Simulation summary

r²SCAN run on indium monoarsenide (space group F-43m, no. 216), (111)[11-2] shear at a constant hydrostatic pressure of 4 GPa, other stress components relaxed, stress and strain relative to the hydrostatic state finished: distance between the In-As neighbours that the load stretches most (at 17.5% shear strain) = 2.614 Å, distance between the In-As neighbours that the load stretches most (at 21% shear strain) = 2.619 Å, distance between the In-As neighbours that the load stretches most (at 24.5% shear strain) = 2.625 Å, distance between the In-As neighbours that the load stretches most (at 28% shear strain) = 2.631 Å, distance between the In-As neighbours that the load stretches most (at 31.5% shear strain) = 2.637 Å, distance between the In-As neighbours that the load stretches most (at 35% shear strain) = 2.644 Å